Computed values

UPd₂Sn₃ (P6/mmm, #191)
functional: DFT (PBEsol)
remark: not the ground state
density of states within about 0.2 eV of the Fermi level: 1.504 states/eV per atom
spin polarisation near the Fermi level: 69.29 %
largest spin moment on one atom: 2.673 μB

VAu (P4/mmm), +3% uniaxial strain along [001], other dimensions held
functional: DFT (PBEsol)
density of states within about 0.2 eV of the Fermi level: 1.214 states/eV per atom
mean Fermi velocity: 3.480 10⁵ m/s
energy relative to the unstrained cell: 10.15 meV/atom
uniaxial stress, positive in tension: 7.526 GPa

Ag₇Al (Fmmm, #69), under +3% shear between [010] and [100]
functional: DFT (r2SCAN)
density of states within about 0.2 eV of the Fermi level: 0.272 states/eV per atom
energy relative to the unstrained cell: 2.355 meV/atom
shear stress: 1.516 GPa

PbIn₂Se₂Te₂ (I4̄m2, #119)
functional: WC
remark: doubtful: the average over energy may be far from the value at the Fermi level itself, and can even change the other way
density of states within about 0.2 eV of the Fermi level: 0.394 states/eV per atom